Calculated properties

compound  space group  functional  remark  magnetic moment [Bohr magnetons per atom]
AlCuSc  Amm2  r²SCAN  -  0.00
IrSi5Sr2  Amm2  r²SCAN  -  0.00
MgHf3Re2  P4/mmm  r²SCAN  -  0.00
BrHgI  Pca21  r2SCAN+D4  -  0.00
Al3Co5O12  C2/m  r2SCAN+U  -  0.00
Li5S2Se  C2/m  r²SCAN  -  0.00
SrPdSn2Bi  I4mm  r²SCAN  -  0.00
FeH3Nb  Cmcm  r²SCAN  -  0.00
B2Fe2Gd  I4/mmm  r²SCAN  -  0.84
IS4Ta2  P-3m1  r2SCAN+rVV10  -  0.19
FeP3V4  P6322  GGA-PBE  -  0.00
MnO6P2  C2  r2SCAN+rVV10  -  0.00
Br4In3K  Pm-3m  r2SCAN+rVV10  -  0.00
Br3CsLi2  Cmcm  r2SCAN+rVV10  -  0.00
Al3BEu  Pm-3m  r²SCAN  -  0.00
Br4Cs2KLi  P21212  r2SCAN+rVV10  -  0.00
AlAs2LiMg  P3m1  r²SCAN  -  0.00
AuLi2P  Cmcm  HSEsol  -  0.00
In6Rh  Pmn21  r²SCAN  -  0.00
Na3Ni4O8  P2/m  r2SCAN+U  the magnetic order is undecided  0.07
LiPrNiSn  F-43m  r²SCAN  4f moments left out  0.00
rock-salt ThN  Fm-3m  r²SCAN  -  0.00
Mn4Pt4N  P4/mmm  GGA-PBE  -  0.00
Ge2Mn2Np  I4/mmm  r²SCAN  -  0.00
RhRu2  P63/mmc  r²SCAN  -  0.00
Ca2OsVO6  P21/c  r2SCAN+U  -  0.10
GaGe5Mn6Tm  I-4m2  r²SCAN  4f moments left out  0.00
Ca2VO4  Cmce  r²SCAN  the magnetic order is undecided  0.14
Mn3O4Br  P4/nmm  GGA-PBE  -  0.50
BaN4P2  P-31m  r²SCAN  -  0.00
Li3Mg  Fm-3m  GGA-PBE  -  0.00
Al4CoGaZr  P4/mmm  r²SCAN  -  0.00